Simulation summary

Formula; Symmetry; Theory; Remark; Formation energy [eV/atom]; experimental value
GaNi2Si; P63/mmc; LDA; doubtful: it includes the strain energy of another functional's geometry; -0.40; -
Mg5SSe3Te; R3m; SevenNet-l3i5 (machine-learned potential); -; -1.19; -
KN3; R-3m; WC; doubtful: it includes the strain energy of another functional's geometry; -0.19; KN3 (I4/mcm): formation enthalpy -0.33 kcal/mol, or -0.00358 eV/atom
GeS3SnTe; P3m1; SCAN+rVV10; -; -0.19; -